formula & case & functional & remark & initial-state Zn 1s core-level shift (CLS) from the mean Zn binding energy in the defect-free film [eV] & initial-state Zn 1s core-level binding energy shift relative to the same atom in the defect-free structure [eV] \\
\hline
amorphous InGaZnO4 & Zn atom (bonded to 4 O; to 5 O without the defect; 2.20 Å from the defect) at an O vacancy (charge +2; the missing O was bonded to 1 In, 1 Ga and 2 Zn; nearest metals Zn at 2.2 Å, Zn at 2.4 Å, In at 2.4 Å, Ga at 3.0 Å and In at 3.6 Å) & r²SCAN & not checked against measurements; a learned potential made the glass; includes a lasting rearrangement of the glass; without the cell's charged background, about 0.2 eV higher per unit of positive charge; with the core hole its sign may differ & 0.35 & 0.32 \\